{"formula": "rock-salt MgO with 2 Nb in place of Mg and 6 Li in place of Mg in a 16 f.u. cell", "case": "lowest arrangement found, stress-free, space group Fmmm, pseudocubic axes a ≤ b ≤ c", "xc": "PBEsol on r2SCAN+rVV10 geometries", "remark": "not checked against measurements", "mean Born effective charge of Mg along a [e]": 1.99, "mean Born effective charge of Mg along b [e]": 2.09, "mean Born effective charge of Mg along c [e]": 2.09, "mean Born effective charge of Li along a [e]": 1.17, "mean Born effective charge of Li along b [e]": 1.06, "mean Born effective charge of Li along c [e]": 1.06}
{"formula": "16-formula-unit rock-salt MgO supercell with 2 Al_Mg and 2 N_O", "case": "lowest arrangement found, stress-free, space group Fmmm, pseudocubic axes a ≤ b ≤ c", "xc": "PBEsol on r2SCAN+rVV10 geometries", "remark": "not checked against measurements", "mean Born effective charge of Mg along a [e]": 1.97, "mean Born effective charge of Mg along b [e]": 1.97, "mean Born effective charge of Mg along c [e]": 1.98, "mean Born effective charge of Al along a [e]": 2.85, "mean Born effective charge of Al along b [e]": 2.85, "mean Born effective charge of Al along c [e]": 2.71}